Computed values

DFT-HSE06 gives a pair made of a silicon vacancy defect and a hydrogen interstitial in beta-silicon carbide (3C polytype, charge -1, spin 1, about C3v symmetry, nucleus: Si with 4 C at 1.83 to 1.91 Å, 1.83 Å from the atom with the most spin, mean of 3 alike) (remark: the isotropic part lacks core polarization) a ²⁹Si HFC A_xx (principal value of smallest magnitude) of 12.7 MHz, a ²⁹Si principal hyperfine coupling constant (intermediate in magnitude) of 12.9 MHz and a ²⁹Si A-tensor eigenvalue of greatest magnitude of 13.1 MHz.

DFT-HSE06 gives indium on a lattice site in diamond cubic silicon [No. 227] (charge 0, spin 1/2, about Cs symmetry, nucleus: Si with 3 Si at 2.33 to 2.35 Å and 1 In at 2.53 Å, 4.13 Å from the atom with the most spin, mean of 2 alike) (remark: the cell is far too small for this state; the isotropic part lacks core polarization) a ²⁹Si HFC A_xx (principal value of smallest magnitude) of 3.74 MHz, a ²⁹Si principal hyperfine coupling constant (intermediate in magnitude) of 4.17 MHz and a ²⁹Si A-tensor eigenvalue of greatest magnitude of -7.40 MHz.